{"compound": "Si(100)-(2×1):H with one H on each dimer atom", "system": "etch step (*Si)SiCl3 + HCl(g) → *SiH + SiCl4(g) (HCl breaking the last Si-Si back bond; once the site has reacted with 2 HCl), 1.18 nm² supercell", "method": "RPBE//r²SCAN+rVV10", "remark": "r2SCAN+rVV10 missed its lab check on barriers; a lower path may exist; includes a rearrangement after desorption; other bonds change too", "overall activation barrier including product desorption (maximum energy increase from any state to a subsequent one) [eV]": 2.59}
{"compound": "amorphous HfO2 with 6.7 OH per nm²", "system": "etch step *Hf + *OH + HBr(g) → *Hf-Br + H2O(g) (HBr turning OH into H2O), 1.19 nm² cell", "method": "ωB97M-V//r²SCAN+rVV10", "remark": "not checked against measurements; no saddle was found; one patch of a glass that a learned potential made; the barrier from the intact adsorbed state is unknown", "overall activation barrier including product desorption (maximum energy increase from any state to a subsequent one) [eV]": 0.57}